F interstitial in amorphous In-Ga-Zn-O (In:Ga:Zn = 2:1:1), q = -1, In–F–In bridging fluoride, bond lengths 2.22 and 2.23 Å | r²SCAN (remark: a learned potential made the glass) | harmonic frequency of the defect's highest localized mode with the host clamped 344 cm⁻¹ | Bader charge q_Bader of that F -0.81 e
hydroxylated hexagonal La2O3(0001), with 10.0 OH per nm², Ta atom (in C12H29N3Ta; bonded to 3 N, and to 2 O of the surface) of the adsorbed product of the step O-H* + Ta(NtBu)(NEt2)3 → O-Ta(NtBu)(NEt2)2* + HNEt2, coverage 0.83 per nm² | r²SCAN on r²SCAN+rVV10 geometries (remark: one of several forms of this termination; the surface is metastable, as it has a lower form; the product may have lower forms) | Bader charge on Ta in the ground state 2.56 e
Si(111) surface with each topmost Si atom bonded to one F atom, etch step (*Si)SiF3 + Cl2(g) → *SiCl + SiClF3(g) (Cl2 breaking the last Si-Si back bond; once the site has reacted with 2 F2), 1.15 nm² supercell | HSE06-D3(BJ)//r²SCAN+rVV10 (remark: an adsorbed atom starts beneath the surface; its k-points omit Γ, so the gap may be too wide; may include the relief of strain in an etched pit) | calculated thin-slab E_gap incl. surface states after reaction and desorption of any volatile product 1.93 eV | highest occupied eigenvalue of the reacted slab, referenced to the vacuum level, with no gas-phase products present -7.23 eV | vacuum-referenced energy of the slab's lowest unoccupied state after reaction and desorption of any volatile product -5.30 eV
reaction Ru(PhEt)(chd)* → Ru(cyclo[C(CH2CH2)CHCHCHCHCH])(chd)* + H* on Ru(10-15) precovered with 11.8 H per nm², 1.69 nm² cell, PhEt: ethylbenzene, chd: 1,3-cyclohexadiene | RPBE//rev-vdW-DF2 (remark: an adsorbate's ring lies on the surface, and has nearly left its metal) | activation barrier relative to the adsorbed reactant 1.09 eV
bare TiN(100), one impact of a neutral 25 eV Cl atom, incident along the normal, on a line that passes 1.08 Å from N at the top and 1.12 Å from Ti 0.2 Å below the top, slab at 0 K, at the moment of the greatest force on the projectile | RPBE on r²SCAN geometries (remark: not checked against measurements; one trajectory, not a mean) | potential energy change ΔE_pot from the resting slab and far-off projectile 11.87 eV
In_1 on Cu(100) | RPBE (remark: the same calculation in r2SCAN+rVV10 missed its lab check on metal adatoms) | Ead, free-atom reference (negative for exothermic adsorption) -2.289 eV
scandium incorporated at one Al lattice site 2.8 Å beneath the RuAl(100) surface (Al-terminated) | RPBE on rescaled rev-vdW-DF2 geometries (remark: the same calculation in rev-vdW-DF2 missed its lab check on pure metals) | substitution energy of Sc for Al relative to bulk Sc and bulk Al 0.33 eV | segregation energy ΔE_seg referenced to a like site 5.8 Å beneath the surface (negative values favour this site) -0.02 eV
non-crystalline In2O3, O atom (neighbours In at 2.09 Å (which has 6 O), In at 2.16 Å (5 O), In at 2.19 Å (5 O), In at 2.26 Å (6 O)), quenched structure 7, no defects | HSE06 ΔSCF on r²SCAN geometries (remark: not checked against measurements; a learned potential made the glass) | O 1s BE shift vs. mean O BE of the defect-free film 0.27 eV
TDMAH adsorbed on clean Ag(111), molecular adsorption, coverage 0.87 nm⁻² | r²SCAN+rVV10 | shortest bond from adsorbate Hf to surface Ag 3.31 Å | shortest bond from adsorbate N to surface Ag 2.55 Å | largest change in d(Hf–N) from the free to the adsorbed molecule 0.064 Å | largest change in d(C–N) from the free to the adsorbed molecule 0.014 Å
O interstitial near the SiO2/4H-SiC(11-20) interface, 7.4 Å into 4H-SiC from interface 2, bonded to 1 C + 2 Si at charge +2 and to 4 Si at charge -2 | HSE (remark: one site in one model; its depth differs with its charge; this method missed its lab check) | effective correlation energy U for defect charge q = -1 -1.90 eV
isolated slab with 6 metal-atom layers built from bulk ferroelectric Pca21 HfO2 in the (100) orientation, c is the polar axis, 1×2 cell, bare, 1 Y substituting Hf plus 1 interstitial H atom(s) per 51 Å² cell, in the outermost cation layer | PBEsol on r²SCAN+rVV10 geometries (remark: the same calculation in r2SCAN+rVV10 missed its lab check; the doped film is only metastable; the doped film is only metastable with the dopants in the middle) | Y seg. energy vs. mid-slab position (favourable when negative) -1.637 eV per Y
the gas-phase ligand exchange Rh(CH3)3F3 + Al(CH3)3 → Rh(CH3)4F2 + Al(CH3)2F | ωB97X-D3(BJ) | distance between the newly bonded Al and F atoms in the second product 1.67 Å | Mayer bond order of the second product's new aluminum–fluorine bond 1.06 | Al Hirshfeld charge (product 2) 0.65 e
Ge4SeS3 (P-1), N on S's site, an ordered alloy, on the 2i site with 3 Ge neighbours at a mean 2.44 Å | HSE (remark: a lower state may be missing; a further charge may be stable; not checked against measurements) | highest thermodynamically stable charge state 0.00 e | lowest thermodynamically stable charge state -1 e
isolated slab with 4 metal-atom layers built from bulk ferroelectric Pca21 HfO2 in the (001) orientation, polar c axis, 1 O²⁻ moved from the negative face to the positive face per 1×2 surface supercell of 52 Å² | HSE06 on r²SCAN+rVV10 geometries (remark: this method missed its lab check; it may have no barrier to the lower form; only metastable; the k-mesh can miss a band edge) | bulk-referenced ionization potential of the positively polarized surface 8.02 eV | ionisation energy from the bulk band edge (polarisation's negative face) 8.92 eV
Q³ α-cristobalite SiO2(101) surface (4.9 SiOH nm⁻²), band of the symmetric Si-C stretch of CH3 bonded to Si (mixed with the symmetric Si-O stretch of O bonded to two Si; one mode per cell) at the reacting site before the step O-SiMe3* + Si2Cl6 → O-Si(SiCl3)Cl2* + SiMe3Cl (earlier: SiMe3(NMe2) binds at O-H and loses NMe2 as HNMe2; SiCl3 = trichlorosilyl), 1.6 nm² supercell | rev-vdW-DF2 (remark: such values missed their lab check in r2SCAN+rVV10; less sure, as it couples to atoms that were held) | harmonic frequency 579 cm⁻¹
SiF3-NHSiH3 + H3PO4 reaction in water (Si–N bond breaking, silicon nitride cluster model), no further explicit solvent waters, etchant at 1 M, associative pathway | ωB97M-V/SMD//B3LYP-D4 (remark: this method missed its lab check) | electronic complexation energy (reactant complex minus separated reactants) -22.2 kJ/mol | electronic energy of formation of the first intermediate (adduct) from the isolated reactants -40.2 kJ/mol | electronic energy of TS2 (H transfer) relative to the separated reactants -19.6 kJ/mol | electronic energy of the addition intermediate Int2 relative to the separated-reactant asymptote -76.9 kJ/mol | ΔEel(TS3, Si–N cleavage + H transfer) vs. separated reactants -27.7 kJ/mol | ΔEel(separated reactants → product complex) -80.7 kJ/mol
MgO (Fm-3m, #225), (N_{O} + B_{Mg}) complex, charge -2, atom: B with 1 N at 1.34 Å and 4 Mg at 2.50 to 2.51 Å, part of the defect | HSE06 ΔSCF on r²SCAN geometries (remark: such values missed their lab check, which had only other elements) | B 1s XPS chemical shift vs. B on the Mg site (q = +1) -6.59 eV
Ti3SiC2 (P63/mmc), Ca on Ti's site, the lowest of the inequivalent sites | RPBE on r²SCAN geometries (remark: not checked against measurements) | heat of solution of calcium (references: bulk Ca and bulk Ti) 3.00 eV
hydroxylated wurtzite ZnO(10-10), with 3.0 terminal OH, 3.0 bridging OH and 3.0 H2O per nm², reaction O-H* + Ta(NMe2)5 → O-Ta(NMe2)4* + HNMe2 (first ligand exchange), 1.34 nm² cell | RPBE//r²SCAN+rVV10 (remark: r2SCAN+rVV10 missed its lab check on barriers; a barrierless path may exist; crowded by its periodic images) | surface reaction barrier from the adsorbed reactant, E_act 0.04 eV | ΔETS with reactants at infinite separation as reference 1.61 eV | ΔE‡_rev (adsorbed products) 0.34 eV
bare a-Al2O3, C atom (bonded to 3 H and Ga; one of 2 alike) of intact adsorbed GaMe3, areal coverage of 0.90 per square nanometer | PBEsol ΔSCF on r²SCAN+rVV10 geometries (remark: not checked against measurements; one small patch, and a learned potential made the glass; partly dissociated, with a bond stretched by over 18%; at best metastable, as a reacted form is lower) | C 1s core-level shift (CLS) referenced to C with 3 H and one Ga as bonded neighbors in the free TMGa molecule 0.05 eV
a single Al adatom at a B step (with a triangular microfacet), with Mg in every second site of its edge, of Al(111) | GGA-PBEsol (remark: the added element's arrangement is assumed) | step-foot site energy referenced to the terrace -0.596 eV
gas-phase reaction MoOF4 + Si(OCH3)(OSiH3)3 → Mo(OSi(OSiH3)3)(CH3O)F4, second reactant: a molecular model of a methoxy group; surface modeled: silica | ωB97X-V | Si···O separation in the product after cleavage of this bond 4.06 Å | Mayer's bond order for the ruptured silicon-oxygen bond in the reaction product 0.00
monoclinic ZrO2 (P21/c), La on Zr's site next to N on O's site, charge +1, spin 1/2, on the O site with 3 Zr at a mean 2.09 Å, about C1 symmetry, nucleus: Zr with 7 O at 2.04 to 2.31 Å, 3.15 Å from the atom with the most spin | DD-PBE0 on HSE06 geometries (remark: the isotropic part is numerically unsure by about 3 MHz; the isotropic part lacks core polarization) | isotropic hyperfine parameter a for zirconium-91 -15.7 MHz
lead on the nitrogen site in freestanding monolayer h-BN | HSE (remark: depends on the cell's size; a lower bound, as the guest's own compounds aren't counted; not checked against measurements) | defect formation energy in the neutral charge state, B-rich limit, bulk fcc Pb as the Pb reservoir 6.18 eV | defect formation energy in the neutral charge state, N-rich limit, bulk fcc Pb as the Pb reservoir 8.85 eV
4H-SiC(0001), with one H on each top Si atom, etch step (*C)3Si• + Cl2(g) → (*C)3SiCl + Cl(g) (the dangling bond taking Cl from Cl2), 0.98 nm² cell | HSE06-D3(BJ)//r²SCAN+rVV10 (remark: not checked against measurements; its electronic state is in doubt; on the hexagonally stacked one of this polytype's two terraces) | energy required to desorb the volatile reaction product 0.24 eV
β-phase Si3N4(0001) at coverages of 6.0 NH2 nm⁻² and 6.0 NH nm⁻², reaction N-H* + Si3H8 → N-SiH2(SiH3)* + SiH4 (first ligand exchange), 1.50 nm² surface cell | r²SCAN+rVV10 (remark: not checked against measurements) | adsorption energy E_ads of the reactant (negative = exothermic) -0.47 eV | E(separated products) − E(separated reactants) -0.61 eV | reaction energy ΔE at the best site sampled, with reactants and products at infinite separation -0.70 eV | reaction energy ΔE from non-interacting reactants to adsorbed products, desorption not included -0.86 eV | energy cost of releasing the product molecule from the surface into the gas phase 0.25 eV
amorphous In-Ga-Zn-O (In:Ga:Zn = 3:2:1), O atom (bonded to 2 In and 1 Ga; 2.48 Å from the defect) at interstitial H (charge -1; as a hydroxyl; nearest metals Ga at 2.4 Å, Ga at 2.5 Å, Zn at 2.5 Å, In at 2.7 Å and In at 2.7 Å) | HSE06 on r²SCAN geometries (remark: such values missed their lab check; a learned potential made the glass; it may ionize in a larger cell; metals trap two of the electrons, and in HSE06 such forms are almost never as stable as charge +1) | ¹⁷O quadrupolar coupling constant C_Q 4.65 MHz
amorphous Ga-Zn-O with Ga:Zn = 1:5, Zn atom (bonded to 3 O and 1 H; to 4 O without the defect; 1.72 Å from the defect) at interstitial H (charge -1; as H on metal; nearest metals Zn at 1.6 Å, Zn at 1.7 Å, Zn at 3.1 Å, Zn at 3.5 Å and Ga at 3.5 Å) | HSE06 on r²SCAN geometries (remark: such values missed their lab check; a learned potential made the glass; usually not the lowest form at this charge; includes a lasting rearrangement of the glass) | electric quadrupole interaction constant C_Q(⁶⁷Zn) 25.9 MHz
reaction N2H4* → 2 NH2* on Rh(111) precovered with 1.3 hfac per nm², 1.57 nm² cell, hfac: hexafluoroacetylacetonate | optB88-vdW//rev-vdW-DF2 (remark: the same calculation in rev-vdW-DF2 missed its lab check on clean surfaces' barriers; the clean surface's cell may differ in width) | difference in gas-referenced transition-state energy between the covered and clean surfaces (covered − clean) -0.41 eV
one Mg atom on a free-standing 1H-WSe2 monolayer with an Se tetravacancy, two adjacent sites vacant in both the top and bottom faces, as adsorbed, periodic sheet model with 77 atoms | r²SCAN+rVV10 | energy of the highest occupied state referenced to the atom-side vacuum level -5.05 eV | ε_LUMO relative to E_vac on the atom's side -4.25 eV
clean (110) surface of AlSb, neutral Mg atom on Al's site, surface cell area 1.61 nm² | r²SCAN+rVV10 (remark: this method missed its lab check) | segregation energy from the sixth atomic layer to the top atomic layer, negative if favourable -0.46 eV | segregation energy from the 6th to the 2nd atomic layer, negative if favorable -0.14 eV | total-energy difference E_3rd layer − E_6th layer -0.03 eV | energy change on moving the atom from the sixth to the fourth layer -0.01 eV
amorphous Ga-Zn oxide (Ga:Zn = 5:1), O atom (bonded to 2 Ga and 1 Zn; 2.87 Å from the defect) at an O vacancy (charge 0; the missing O was bonded to 2 Ga and 1 Zn; nearest metals Ga at 1.3 Å, Zn at 1.8 Å, Ga at 2.4 Å, Ga at 2.9 Å and Zn at 3.5 Å) | LAK on r²SCAN geometries (remark: such values missed their lab check; a learned potential made the glass) | ¹⁷O quadrupolar coupling constant C_Q 5.54 MHz